Formula & Space group & System & Functional & Remark & Result \\
\hline
In & Im-3m & (110) surface, 5.4 Å film & LDA (VWN) & doubtful & density of states within about 0.2 eV of the Fermi level 0.706 states/eV per atom \\
ordered AlP$_{0.5}$As$_{0.5}$(11$\bar{2}$0) & P3m1 & 15.7 Å thick & PBEsol & - & electron affinity 3.93 eV \\
osbornite (titanium nitride) & - & neutral nitrogen self-interstitial, 54-atom simulation cell, Ti-rich chemical potentials & WC & doubtful: it includes the strain energy of another functional's geometry & defect formation energy 9.12 eV \\
epsilon-dititanium nitride(100) & P4$_{2}$/mnm & 7.4 Å thick & PBEsol & - & surface energy 3.03 J/m² \\
Ti$_{2}$VCN$_{2}$(11$\bar{2}$0) & P3m1 & 8.9 Å thick & PBEsol & - & surface energy 3.00 J/m² \\
TiNiCd & P$\bar{6}$2m & substitutional gold impurity at the nickel site (next to 3 Cd, 2 Ni and 6 Ti), x_Au = 16.7% & PBE & - & density of states within about 0.4 eV of the Fermi level 0.886 states/eV per atom \\
ordered Mg$_{0.5}$Hg$_{0.5}$Se & Cm & neutral magnesium monovacancy, in-plane biaxial strain of +2%, (10$\bar{1}$0) orientation (pseudocubic {211}), 36-atom simulation cell, elemental phases as reference & MACE-MPA-0 (machine-learned potential) & - & defect formation energy 3.21 eV \\
CuTe$_{2}$Cl & P2$_{1}$/c & 2D sheet, thickness 1 layer & LDA & - & hole mass (harmonic mean over directions) 0.751 m_e \\
In$_{5}$GaS$_{6}$ & - & substitutional germanium impurity at the indium site (site 2 of 3) in a sheet, site fraction 1/15 & PBE+D3 & doubtful & work function 4.42 eV \\
LiAlO2 & P41212 & (001) surface, 14.1 Å film & PBE & - & electron affinity 2.36 eV \\
ordered In$_{0.5}$Ga$_{0.5}$N(11$\bar{2}$0) & P3m1 & 5.0 Å thick & WC & - & ionization potential 5.22 eV \\
Y2Sc3N5 & C2/m & O substituting for N (next to 3 Sc and 3 Y), 1 in 15 & LDA & doubtful: it includes the strain energy of another functional's geometry & substitution energy -3.55 eV \\